Simulation summary

Q: What does DFT (r2SCAN) give for cubic HfWGa$_{4}$ (F$\bar{4}$3m) (remark: doubtful)?
A: The theoretical density is 11.39 g/cm^3.

Q: What does r2SCAN+rVV10 give for PbBi2O4 (R-3m)?
A: The theoretical density is 8.450 g/cm^3, the mean nearest-neighbour (NN) spacing is 2.182 Å, the unit-cell edge length a is 3.958 Å, the c is 29.95 Å and the average Pb-site bond length (6 nearest neighbors) is 2.580 Å.